Computed values

| Formula | Case | Functional | Remark | Mo 3d5/2 BE (vs. E$_F$, one-point calibration to experiment) [eV] | Mo 3d5/2 core-level shift with respect to the substrate line [eV] |
|---|---|---|---|---|---|
| bare Mo(110) | surface Mo atom (bonded to 10 Mo, and to 2 C and Ni of the adsorbate; 0.2 Å above the adsorbate-free surface's top heavy atom; one of 3 alike) beside intact adsorbed NiCp2, coverage 0.89 per nm² | RPBE ΔSCF on r2SCAN+rVV10 geometries | its lab check passed, but had no case like this; partly dissociated, with a bond stretched by over 18%; at best metastable, as a reacted form is lower | 227.82 | -0.07 |